At the PBE level, a (100)-oriented surface of cuprostibite (dicopper antimonide) (film thickness 8.1 Å) shows a N(E) within ~0.2 eV of EF of 0.387 states/eV per atom.

At the LDA level, a neutral Sn monovacancy in rock-salt tin antimonide (32-atom supercell) shows a N(E) within ~0.4 eV of EF of 0.540 states/eV per atom.